Calculated properties

RPBE run on BaSr₂O₃ (space group P-3m1), -2% strain applied along the [0001] axis finished: lowest q = 0 optical phonon frequency ν_opt (minus sign if imaginary) = 67.81 cm-1
DFT (PBEsol) run on MgZn3O4 (space group P3m1), +4.5% uniaxial strain along [0001] finished: lowest q = 0 optical phonon frequency ν_opt (minus sign if imaginary) = 73.12 cm-1
RPBE run on NaCl-type HfC, (001) plane strained biaxially by +1% finished: lowest q = 0 optical phonon frequency ν_opt (minus sign if imaginary) = 399.0 cm-1
DFT (PBEsol) run on HfZr (space group P-6m2), (0001) plane strained biaxially by -4.5% finished: lowest q = 0 optical phonon frequency ν_opt (minus sign if imaginary) = 62.55 cm-1
GFN1-xTB (tight binding) run on SnSi₅Ge₆ (space group C2) finished: lowest q = 0 optical phonon frequency ν_opt (minus sign if imaginary) = 55.82 cm-1
revPBE+D3(BJ) run on PbZnSe₂ (space group R-3m), (0001) plane strained biaxially by -1.2% (remark: doubtful: the pseudopotential, basis or grid may have caused an error) finished: lowest q = 0 optical phonon frequency ν_opt (minus sign if imaginary) = -67.40 cm-1
MACE-MPA-0 (machine-learned potential) run on Y₂Ni₃PCl (space group R3m) (remark: doubtful: it relaxed to a cell whose proportions differ from the given one's by over 8%) finished: lowest q = 0 optical phonon frequency ν_opt (minus sign if imaginary) = 57.80 cm-1
PET-OMat-S (machine-learned potential) run on WMoAl₁₀ (space group P312) finished: lowest q = 0 optical phonon frequency ν_opt (minus sign if imaginary) = 132.5 cm-1